Calculated properties

With PET-MAD, by classical dynamics at 300 K, we obtain for tetragonal Ir2NbAl (space group P4/mmm) (temperature: 1600) a linear thermal expansivity at 300 K by molecular dynamics using a universal machine-learned force field of 7.7 ppm/°C. With PET-MAD, by classical dynamics at 300 K, we obtain for orthorhombic V3C2 (space group Cmcm) (temperature: 1600) a linear thermal expansivity at 300 K by molecular dynamics using a universal machine-learned force field of 8.8 ppm/°C. Calculations on cubic TaW7 (space group Im-3m) (temperature: 1600) with PET-MAD, by classical dynamics at 300 K yield a linear thermal expansivity at 300 K by molecular dynamics using a universal machine-learned force field of 6.3 ppm/°C. Calculations on tetragonal LaRuGe (space group P4/nmm) (temperature: 1200) with PET-MAD, by classical dynamics at 300 K yield a linear thermal expansivity at 300 K by molecular dynamics using a universal machine-learned force field of 8.0 ppm/°C. Calculations on cubic Ni2GaO4 (space group Fd-3m) (temperature: 1600) with PET-OMat, by classical dynamics at 300 K yield a linear thermal expansivity at 300 K by molecular dynamics using a universal machine-learned force field of 10.2 ppm/°C. Calculations on orthorhombic Hf3AlN (space group Cmcm) (temperature: 1200) with PET-MAD, by classical dynamics at 300 K yield a linear thermal expansivity at 300 K by molecular dynamics using a universal machine-learned force field of 9.2 ppm/°C. Calculations on Sc6Pt5Ag (space group Immm) (temperature: 1200) with PET-MAD, by classical dynamics at 300 K yield a linear thermal expansivity at 300 K by molecular dynamics using a universal machine-learned force field of 15.9 ppm/°C. With PET-MAD, by classical dynamics at 300 K, we obtain for monoclinic MgHf5N6 (space group C2/m) (temperature: 1600) a linear thermal expansivity at 300 K by molecular dynamics using a universal machine-learned force field of 8.6 ppm/°C. With PET-MAD, by classical dynamics at 300 K, we obtain for L12 Cu3Ag (space group Pm-3m) (temperature: 1600) a linear thermal expansivity at 300 K by molecular dynamics using a universal machine-learned force field of 20.1 ppm/°C. With PET-OMat, by classical dynamics at 300 K, we obtain for Sc6RhTe2 (space group P-62m) (temperature: 1200) a linear thermal expansivity at 300 K by molecular dynamics using a universal machine-learned force field of 14.8 ppm/°C. With PET-MAD, by classical dynamics at 300 K, we obtain for FeAl3Si2 (space group Pbcn) (temperature: 1600) a linear thermal expansivity at 300 K by molecular dynamics using a universal machine-learned force field of 12.5 ppm/°C. With PET-OMat, by classical dynamics at 300 K, we obtain for Hf2Co3Ni4 (space group C2/m) (temperature: 1600) a linear thermal expansivity at 300 K by molecular dynamics using a universal machine-learned force field of 11.9 ppm/°C.